DFT results

The (100) surface of Au2Cu4Pt3 (C2/m) (8.0 Å thick film) was studied in rev-vdW-DF2, where its E_vac − EF equals 5.21 eV. Within DFT (r2SCAN), Sn on the Ir site in IrMo3 (Pm-3n) (site fraction 1/8) is found to have an a of 4.983 Å, an average bond length at the dopant site (12 nearest neighbors) of 2.820 Å and a change in cell volume per atom of 0.955 %.